Calculated properties

Crystal, Space group, System, Method, Result
CuSn₃O₄, "Amm2, #38", in the unit cell of CdSn₃O₄, LDA, electronic DOS in a window of about ±0.2 eV centered on the Fermi energy 0.280 states/eV per atom
Y₂ZrAg₃, "P-3m1, #164", in the unit cell of Y₂ZrRh₃, HSE, electronic DOS in a window of about ±0.2 eV centered on the Fermi energy 0.760 states/eV per atom
AuBe5-type HfNi₅, -, -, GGA-PBEsol, electronic DOS in a window of about ±0.2 eV centered on the Fermi energy 1.163 states/eV per atom; spin polarization ratio near the Fermi energy -9.38 %; maximum site-projected spin moment 0.123 μB
Pd₂Al, "C2/m, #12", -, r²SCAN, electronic DOS in a window of about ±0.2 eV centered on the Fermi energy 0.338 states/eV per atom